Relaxed structures from a DFT study of CH3 adsorbed on Si-terminated tetragonal MoSi2(112) precovered with 4.0 PF3 per nm²

They can include metastable forms and reference structures, such as a clean host or a free molecule. Learned potentials proposed many of the starting structures, and made any amorphous part.

A slab (CF15H3Mo24P5Si60), relaxed in rev-vdW-DF2 with the first 48 atoms held:
108
Lattice="12.8556 0 0 -3.222 9.6417 0 0 0 25" pbc="T T F"
Si 3.178 3.18 6
Si 9.606 3.18 6
Si -0.039 6.394 6
Si 6.389 6.394 6
Si 3.172 9.608 6
Si 9.6 9.608 6
Si 5.609 2.397 6.673
Si 12.036 2.397 6.673
Si 2.392 5.611 6.673
Si 8.82 5.611 6.673
Si -0.825 8.825 6.673
Si 5.603 8.825 6.673
Mo 1.581 1.583 7.321
Mo 8.009 1.583 7.321
Mo 4.793 4.797 7.321
Mo 11.22 4.797 7.321
Mo 1.576 8.011 7.321
Mo 8.004 8.011 7.321
Si 3.982 0.769 7.968
Si 10.41 0.769 7.968
Si 0.765 3.983 7.968
Si 7.193 3.983 7.968
Si 3.977 7.197 7.968
Si 10.404 7.197 7.968
Si 3.196 3.199 8.641
Si 9.624 3.199 8.641
Si -0.02 6.413 8.641
Si 6.407 6.413 8.641
Si 3.191 9.627 8.641
Si 9.619 9.627 8.641
Mo 5.597 2.385 9.289
Mo 12.024 2.385 9.289
Mo 2.38 5.599 9.289
Mo 8.808 5.599 9.289
Mo -0.836 8.813 9.289
Mo 5.591 8.813 9.289
Si 1.57 1.571 9.937
Si 7.997 1.571 9.937
Si 4.781 4.785 9.937
Si 11.209 4.785 9.937
Si 1.564 7.999 9.937
Si 7.992 7.999 9.937
Si 4 0.787 10.609
Si 10.428 0.787 10.609
Si 0.784 4.001 10.609
Si 7.212 4.001 10.609
Si 3.995 7.215 10.609
Si 10.423 7.215 10.609
Mo 3.206 3.156 11.283
Mo 6.409 6.366 11.269
Mo 9.625 9.581 11.263
Mo 6.38 0.01 11.364
Mo 9.592 3.223 11.359
Mo -0.053 6.436 11.356
Si 5.546 2.47 11.785
Si 8.746 5.694 11.786
Si -0.894 8.902 11.786
Si 12.065 2.34 11.93
Si 2.416 5.565 11.892
Si 5.633 8.77 11.953
Si 8.178 1.506 12.544
Si -1.474 4.715 12.538
Si 1.729 7.931 12.546
Si 4.799 4.765 12.748
Si 1.58 1.556 12.758
Si 7.993 7.979 12.767
Mo 10.498 0.744 13.12
Mo 0.848 3.962 13.121
Mo 4.037 7.154 13.115
Mo 4.015 0.8 13.331
Mo 7.216 4.03 13.324
Mo 10.43 7.235 13.322
Si 3.165 3.175 13.836
Si 6.35 6.396 13.844
Si 9.595 9.608 13.823
Si 6.234 1.838 13.954
Si 9.436 5.054 13.952
Si -0.217 8.281 13.964
Si 9.628 2.797 14.117
Si -0.023 6.025 14.074
Si 3.196 9.221 14.097
Si -0.44 2.221 14.55
Si 2.803 5.429 14.557
Si 6.052 8.654 14.622
P 3.769 0.909 15.672
P 7.01 4.103 15.669
P 10.18 7.343 15.664
F 2.381 1.293 16.332
F 5.623 4.453 16.349
F 8.785 7.687 16.328
C 2.559 5.515 16.432
F 4.652 1.904 16.538
F 7.881 5.109 16.535
F -1.821 8.37 16.524
F 7.34 2.825 16.555
F 10.526 6.081 16.568
F 0.844 9.274 16.577
H 2.079 6.474 16.684
H 1.927 4.69 16.792
H 3.535 5.473 16.937
F 3.966 9.061 17.308
F 10.545 2.828 17.367
P 11.863 1.968 17.664
P 5.252 8.168 17.656
F 0.029 3.191 17.812
F 6.252 9.361 18.016
F 11.604 1.764 19.226
F 4.827 7.83 19.162

A slab (CF15H3Mo24P5Si60), relaxed in rev-vdW-DF2 with the first 48 atoms held:
108
Lattice="12.8556 0 0 -3.222 9.6417 0 0 0 25" pbc="T T F"
Si 3.178 3.18 6
Si 9.606 3.18 6
Si -0.039 6.394 6
Si 6.389 6.394 6
Si 3.172 9.608 6
Si 9.6 9.608 6
Si 5.609 2.397 6.673
Si 12.036 2.397 6.673
Si 2.392 5.611 6.673
Si 8.82 5.611 6.673
Si -0.825 8.825 6.673
Si 5.603 8.825 6.673
Mo 1.581 1.583 7.321
Mo 8.009 1.583 7.321
Mo 4.793 4.797 7.321
Mo 11.22 4.797 7.321
Mo 1.576 8.011 7.321
Mo 8.004 8.011 7.321
Si 3.982 0.769 7.968
Si 10.41 0.769 7.968
Si 0.765 3.983 7.968
Si 7.193 3.983 7.968
Si 3.977 7.197 7.968
Si 10.404 7.197 7.968
Si 3.196 3.199 8.641
Si 9.624 3.199 8.641
Si -0.02 6.413 8.641
Si 6.407 6.413 8.641
Si 3.191 9.627 8.641
Si 9.619 9.627 8.641
Mo 5.597 2.385 9.289
Mo 12.024 2.385 9.289
Mo 2.38 5.599 9.289
Mo 8.808 5.599 9.289
Mo -0.836 8.813 9.289
Mo 5.591 8.813 9.289
Si 1.57 1.571 9.937
Si 7.997 1.571 9.937
Si 4.781 4.785 9.937
Si 11.209 4.785 9.937
Si 1.564 7.999 9.937
Si 7.992 7.999 9.937
Si 4 0.787 10.609
Si 10.428 0.787 10.609
Si 0.784 4.001 10.609
Si 7.212 4.001 10.609
Si 3.995 7.215 10.609
Si 10.423 7.215 10.609
Mo 3.175 3.193 11.253
Mo -0.049 6.404 11.286
Mo 6.42 6.374 11.302
Mo 3.2 9.627 11.282
Mo 9.627 9.582 11.302
Mo 9.602 3.219 11.368
Si 5.51 2.478 11.799
Si 8.761 5.672 11.803
Si 5.588 8.78 11.847
Si -0.796 2.379 11.852
Si 2.429 5.584 11.884
Si -0.824 8.826 11.892
Si 8.156 1.487 12.52
Si -1.467 4.769 12.601
Si 1.617 7.99 12.582
Si 1.632 1.553 12.683
Si 8.026 7.986 12.735
Si 4.745 4.75 12.827
Mo 4.012 0.767 13.101
Mo 10.47 0.753 13.166
Mo 0.834 3.988 13.156
Mo 4.014 7.186 13.152
Mo 7.208 3.993 13.335
Mo -2.362 7.277 13.369
Si 6.236 1.634 13.869
Si 3.201 3.04 13.887
Si 0.122 6.297 13.859
Si 6.366 6.366 13.87
Si 9.603 9.602 13.854
Si 9.595 2.86 14.049
Si 9.421 5.123 14.007
Si -0.475 2.239 14.339
Si 5.799 8.669 14.346
Si 2.815 9.016 14.449
Si -0.217 8.62 14.491
Si 2.774 5.355 14.554
P 6.9 3.86 15.663
P 10.184 7.363 15.711
F 5.505 4.21 16.328
F 8.711 7.187 16.29
P 1.299 8.665 16.408
F 7.133 2.502 16.471
C 2.68 5.293 16.452
F 7.786 4.743 16.644
F -1.984 6.266 16.628
F -2.34 8.611 16.651
H 2.825 4.261 16.8
H 1.692 5.632 16.797
P 5.935 8.647 16.769
F 4.285 0.498 16.947
P -0.072 2.132 16.943
H 3.448 5.932 16.907
F 1.504 2.066 16.998
F 7.29 9.205 17.329
F 8.199 0.068 17.4
F -0.288 3.627 17.405
F 0.341 7.861 17.433
F 2.579 8.33 17.37
F 5.7 7.436 17.742
F -0.377 1.427 18.331

A slab (CF15H3Mo24P5Si60), relaxed in rev-vdW-DF2 with the first 48 atoms held:
108
Lattice="12.8556 0 0 -3.222 9.6417 0 0 0 25" pbc="T T F"
Si 3.178 3.18 6
Si 9.606 3.18 6
Si -0.039 6.394 6
Si 6.389 6.394 6
Si 3.172 9.608 6
Si 9.6 9.608 6
Si 5.609 2.397 6.673
Si 12.036 2.397 6.673
Si 2.392 5.611 6.673
Si 8.82 5.611 6.673
Si -0.825 8.825 6.673
Si 5.603 8.825 6.673
Mo 1.581 1.583 7.321
Mo 8.009 1.583 7.321
Mo 4.793 4.797 7.321
Mo 11.22 4.797 7.321
Mo 1.576 8.011 7.321
Mo 8.004 8.011 7.321
Si 3.982 0.769 7.968
Si 10.41 0.769 7.968
Si 0.765 3.983 7.968
Si 7.193 3.983 7.968
Si 3.977 7.197 7.968
Si 10.404 7.197 7.968
Si 3.196 3.199 8.641
Si 9.624 3.199 8.641
Si -0.02 6.413 8.641
Si 6.407 6.413 8.641
Si 3.191 9.627 8.641
Si 9.619 9.627 8.641
Mo 5.597 2.385 9.289
Mo 12.024 2.385 9.289
Mo 2.38 5.599 9.289
Mo 8.808 5.599 9.289
Mo -0.836 8.813 9.289
Mo 5.591 8.813 9.289
Si 1.57 1.571 9.937
Si 7.997 1.571 9.937
Si 4.781 4.785 9.937
Si 11.209 4.785 9.937
Si 1.564 7.999 9.937
Si 7.992 7.999 9.937
Si 4 0.787 10.609
Si 10.428 0.787 10.609
Si 0.784 4.001 10.609
Si 7.212 4.001 10.609
Si 3.995 7.215 10.609
Si 10.423 7.215 10.609
Mo 3.206 3.156 11.283
Mo 6.409 6.366 11.269
Mo 9.625 9.581 11.263
Mo 6.38 0.01 11.364
Mo 9.592 3.223 11.359
Mo -0.054 6.436 11.356
Si 5.546 2.47 11.785
Si 8.746 5.694 11.786
Si -0.894 8.902 11.786
Si 12.065 2.34 11.93
Si 2.415 5.565 11.892
Si 5.633 8.77 11.953
Si 8.178 1.506 12.544
Si -1.474 4.716 12.538
Si 1.729 7.93 12.546
Si 4.799 4.765 12.748
Si 1.579 1.556 12.758
Si 7.993 7.979 12.767
Mo 10.498 0.745 13.12
Mo 0.848 3.962 13.121
Mo 4.036 7.154 13.116
Mo 4.014 0.801 13.331
Mo 7.216 4.03 13.324
Mo 10.43 7.236 13.322
Si 3.165 3.175 13.836
Si 6.35 6.396 13.845
Si 9.595 9.608 13.823
Si 6.234 1.838 13.954
Si 9.436 5.054 13.953
Si -0.217 8.281 13.964
Si 9.627 2.798 14.116
Si -0.024 6.025 14.074
Si 3.195 9.221 14.097
Si -0.441 2.221 14.549
Si 2.803 5.429 14.558
Si 6.051 8.655 14.62
P 3.768 0.909 15.672
P 7.009 4.103 15.669
P 10.178 7.345 15.664
F 2.381 1.294 16.332
F 5.622 4.453 16.349
F 8.782 7.688 16.326
C 2.554 5.511 16.431
F 4.653 1.903 16.538
F 7.879 5.111 16.535
F -1.824 8.374 16.524
F 7.34 2.826 16.555
F 10.526 6.084 16.569
F 0.842 9.273 16.577
H 2.067 6.467 16.683
H 1.925 4.682 16.788
H 3.528 5.474 16.94
F 10.538 2.844 17.349
F 3.961 9.095 17.294
P 5.239 8.19 17.645
P 11.853 1.984 17.656
F 0.021 3.206 17.799
F 6.244 9.376 18.011
F 4.804 7.853 19.148
F 11.588 1.791 19.218

A slab (CF15H3Mo24P5Si60), relaxed in rev-vdW-DF2 with the first 48 atoms held:
108
Lattice="12.8556 0 0 -3.222 9.6417 0 0 0 25" pbc="T T F"
Si 3.178 3.18 6
Si 9.606 3.18 6
Si -0.039 6.394 6
Si 6.389 6.394 6
Si 3.172 9.608 6
Si 9.6 9.608 6
Si 5.609 2.397 6.673
Si 12.036 2.397 6.673
Si 2.392 5.611 6.673
Si 8.82 5.611 6.673
Si -0.825 8.825 6.673
Si 5.603 8.825 6.673
Mo 1.581 1.583 7.321
Mo 8.009 1.583 7.321
Mo 4.793 4.797 7.321
Mo 11.22 4.797 7.321
Mo 1.576 8.011 7.321
Mo 8.004 8.011 7.321
Si 3.982 0.769 7.968
Si 10.41 0.769 7.968
Si 0.765 3.983 7.968
Si 7.193 3.983 7.968
Si 3.977 7.197 7.968
Si 10.404 7.197 7.968
Si 3.196 3.199 8.641
Si 9.624 3.199 8.641
Si -0.02 6.413 8.641
Si 6.407 6.413 8.641
Si 3.191 9.627 8.641
Si 9.619 9.627 8.641
Mo 5.597 2.385 9.289
Mo 12.024 2.385 9.289
Mo 2.38 5.599 9.289
Mo 8.808 5.599 9.289
Mo -0.836 8.813 9.289
Mo 5.591 8.813 9.289
Si 1.57 1.571 9.937
Si 7.997 1.571 9.937
Si 4.781 4.785 9.937
Si 11.209 4.785 9.937
Si 1.564 7.999 9.937
Si 7.992 7.999 9.937
Si 4 0.787 10.609
Si 10.428 0.787 10.609
Si 0.784 4.001 10.609
Si 7.212 4.001 10.609
Si 3.995 7.215 10.609
Si 10.423 7.215 10.609
Mo 3.165 3.191 11.312
Mo 9.618 3.158 11.295
Mo -0.015 6.37 11.323
Mo 6.401 6.413 11.288
Mo 3.195 9.614 11.298
Mo 12.802 0.008 11.385
Si 5.608 2.391 11.831
Si 11.959 2.477 11.782
Si 2.373 5.632 11.841
Si 8.837 5.593 11.817
Si -0.819 8.793 11.842
Si 5.594 8.819 11.889
Si 1.747 1.528 12.564
Si 4.868 4.772 12.601
Si 7.986 7.984 12.645
Si 8.029 1.57 12.666
Si 1.621 7.993 12.662
Si 11.229 4.755 12.796
Mo 7.212 3.999 13.143
Mo 4.03 7.226 13.129
Mo 4.049 0.773 13.173
Mo 10.446 7.187 13.164
Mo 10.382 0.777 13.412
Mo 0.847 4.055 13.363
Si -0.198 1.864 13.941
Si 3.283 3.035 13.916
Si 9.573 3.236 13.866
Si 6.431 6.346 13.865
Si -0.08 6.381 13.887
Si 3.18 9.509 13.903
Si 9.535 9.243 14.105
Si 3.012 5.358 14.236
Si 5.977 2.182 14.335
Si 8.875 5.617 14.335
Si -0.524 8.667 14.374
Si 5.631 8.573 14.601
P 10.343 1.176 15.718
P 0.733 4.122 15.716
F 11.139 2.376 16.405
H 4.651 7.305 16.448
F 8.993 1.47 16.51
F -0.557 4.628 16.485
C 5.239 8.235 16.45
F 1.002 2.821 16.597
F 1.743 5.044 16.568
P 8.303 5.544 16.647
F 10.942 0.097 16.736
P 5.505 1.975 16.664
P -0.673 8.183 16.663
H 4.619 9.032 16.883
F 6.861 5.115 17.12
H 6.126 8.108 17.081
F 4.415 2.979 17.197
F 4.992 0.649 17.348
F -1.658 7.109 17.255
F 8.412 6.909 17.415
F 0.642 7.765 17.415
F 9.165 4.639 17.598
F -1.087 9.414 17.552
F 6.659 2.325 17.675

A slab (F15Mo24P5Si60), relaxed in rev-vdW-DF2 with the first 48 atoms held:
104
Lattice="12.8556 0 0 -3.222 9.6417 0 0 0 25" pbc="T T F"
Si 3.178 3.18 6
Si 9.606 3.18 6
Si -0.039 6.394 6
Si 6.389 6.394 6
Si 3.172 9.608 6
Si 9.6 9.608 6
Si 5.609 2.397 6.673
Si 12.036 2.397 6.673
Si 2.392 5.611 6.673
Si 8.82 5.611 6.673
Si -0.825 8.825 6.673
Si 5.603 8.825 6.673
Mo 1.581 1.583 7.321
Mo 8.009 1.583 7.321
Mo 4.793 4.797 7.321
Mo 11.22 4.797 7.321
Mo 1.576 8.011 7.321
Mo 8.004 8.011 7.321
Si 3.982 0.769 7.968
Si 10.41 0.769 7.968
Si 0.765 3.983 7.968
Si 7.193 3.983 7.968
Si 3.977 7.197 7.968
Si 10.404 7.197 7.968
Si 3.196 3.199 8.641
Si 9.624 3.199 8.641
Si -0.02 6.413 8.641
Si 6.407 6.413 8.641
Si 3.191 9.627 8.641
Si 9.619 9.627 8.641
Mo 5.597 2.385 9.289
Mo 12.024 2.385 9.289
Mo 2.38 5.599 9.289
Mo 8.808 5.599 9.289
Mo -0.836 8.813 9.289
Mo 5.591 8.813 9.289
Si 1.57 1.571 9.937
Si 7.997 1.571 9.937
Si 4.781 4.785 9.937
Si 11.209 4.785 9.937
Si 1.564 7.999 9.937
Si 7.992 7.999 9.937
Si 4 0.787 10.609
Si 10.428 0.787 10.609
Si 0.784 4.001 10.609
Si 7.212 4.001 10.609
Si 3.995 7.215 10.609
Si 10.423 7.215 10.609
Mo 3.175 3.194 11.254
Mo -0.049 6.401 11.286
Mo 6.412 6.374 11.309
Mo 3.202 9.621 11.284
Mo 9.623 9.579 11.301
Mo 9.603 3.22 11.373
Si 5.513 2.461 11.799
Si 8.763 5.671 11.804
Si 5.584 8.783 11.845
Si -0.791 2.376 11.859
Si 2.411 5.595 11.867
Si -0.826 8.828 11.89
Si 8.161 1.485 12.519
Si -1.468 4.764 12.599
Si 1.609 7.987 12.592
Si 1.629 1.558 12.697
Si 8.034 7.989 12.721
Si 4.775 4.739 12.759
Mo 4.014 0.764 13.106
Mo 10.474 0.754 13.164
Mo 0.841 4.002 13.165
Mo 4.016 7.202 13.184
Mo 7.212 3.997 13.335
Mo -2.369 7.282 13.376
Si 9.613 9.618 13.849
Si 6.25 1.638 13.876
Si 3.237 3.019 13.917
Si 0.089 6.307 13.86
Si 6.369 6.357 13.866
Si 9.427 5.117 14.01
Si 9.585 2.851 14.068
Si -0.492 2.251 14.36
Si 2.783 5.34 14.361
Si 5.863 8.651 14.354
Si -0.222 8.637 14.503
Si 2.778 9.038 14.464
P 6.87 3.892 15.666
P 10.12 7.39 15.711
F 5.456 4.206 16.306
F 8.625 7.309 16.259
P 1.304 8.451 16.394
F 7.141 2.553 16.494
F 7.717 4.821 16.638
F 10.719 6.259 16.646
F -2.346 8.62 16.65
P 5.838 8.624 16.768
F 1.529 2.225 17.029
F 4.516 0.21 17.141
P -0.051 2.127 17.052
F 2.542 7.736 17.171
F 0.269 7.699 17.382
F 7.104 9.297 17.404
F 4.739 9.552 17.385
F -0.392 3.616 17.464
F 5.698 7.356 17.675
F -0.212 1.463 18.489
